Calculated properties

We ran PBEsol on copper indium selenide (CuInSe2) in #115 (at p = 0.5 GPa) and found that its change in cell volume is -0.753 %.
When Cu5Ni4Co in #187 (at p = 20 GPa) is calculated with PBEsol, the change in cell volume is -8.021 %.
We ran PBEsol on ordered In0.25Al0.75N in #156 (at p = 8 GPa) and found that its change in cell volume is -4.032 %.
When Hf2LaKO6 in #123 (at p = 3 GPa) is calculated with PBEsol, the change in cell volume is -1.605 %.
We ran r2SCAN on Nb2Ta2CN3 in #123 (at p = 8 GPa) and found that its change in cell volume is -2.253 %.
We ran r2SCAN on Ga2InBN4 in #156 (at p = 8 GPa) and found that its change in cell volume is -3.881 %.
When NbTaK2O6 in #123 (at p = 15 GPa) is calculated with PBE, the change in cell volume is -6.787 %.
We ran PBE+D3(BJ) on TaBiCa3O7 in #107 (at p = 2 GPa) and found that its change in cell volume is -4.220 %.
When TaAlSe4 in #187 (at p = 0.5 GPa) is calculated with PBE+D3(BJ), the change in cell volume is -1.082 %.
When Zn3SnO4 in #156 (at p = 4 GPa) is calculated with PBEsol, the change in cell volume is -3.527 %.
We ran r2SCAN+D3(BJ) on NbYSe2Te2 in #187 (at p = 6 GPa) and found that its change in cell volume is -10.87 %.
We ran PBE on ZnCdMg2O4 in #160 (at p = 4.5 GPa) and found that its change in cell volume is -2.844 %.
We ran PBE on MnSe in R-3m (at 4 GPa) and found that its change in cell volume is -5.228 %.
When TaBiPb2O6 in #123 (at p = 12 GPa) is calculated with PBE, the change in cell volume is -8.258 %.
We ran PBEsol on ordered MnS0.5Se0.5 in #187 (at p = 10 GPa) and found that its change in cell volume is -18.15 %.
When SnSb2O4 in R-3m (at 0.5 GPa) is calculated with PBE+D3(BJ), the change in cell volume is -1.032 %.
When LiInO in #123 (at p = 7.5 GPa) is calculated with PBEsol, the change in cell volume is -8.102 %.
We ran PBE on TiZrSr2O6 in #123 (at p = 15 GPa) and found that its change in cell volume is -7.593 %.
We ran PBE on Nb2Zr3C5 in #139 (at p = 20 GPa) and found that its change in cell volume is -6.695 %.
We ran PBEsol on MoNbN2 in #156 (at p = 8 GPa) and found that its change in cell volume is -3.210 %.
We ran r2SCAN on vanadium(IV) oxide(R) (at p = 10 GPa) and found that its change in cell volume is -3.464 %.
We ran rev-vdW-DF2 on SnGeSb4Te8 in #166 (at p = 4.5 GPa) and found that its change in cell volume is -8.645 %.
We ran PBEsol on SnSi5C6 in #156 (at p = 10 GPa) and found that its change in cell volume is -4.439 %.
We ran PBEsol on RuNbN2 in #174 (at p = 3 GPa) and found that its change in cell volume is -0.953 %.
When WTiO5 in #107 (at p = 12 GPa) is calculated with PBE, the change in cell volume is -8.811 %.
When SnBaCO in #156 (at p = 3 GPa) is calculated with PBEsol, the change in cell volume is -3.789 %.
We ran r2SCAN on TaSbO5 in #107 (at p = 8 GPa) and found that its change in cell volume is -5.735 %.
When VMoN2 in #123 (at p = 20 GPa) is calculated with PBEsol, the change in cell volume is -4.974 %.
We ran rev-vdW-DF2 on GeZrO3 in #87 (at p = 1.5 GPa) and found that its change in cell volume is -5.799 %.
When Ga4Cl7 in #166 (at p = 2 GPa) is calculated with r2SCAN, the change in cell volume is -9.923 %.
We ran PBEsol on Ga3Co2Ir in #123 (at p = 3 GPa) and found that its change in cell volume is -1.361 %.
When TaSiC2 in #186 (at p = 6 GPa) is calculated with PBE, the change in cell volume is -2.822 %.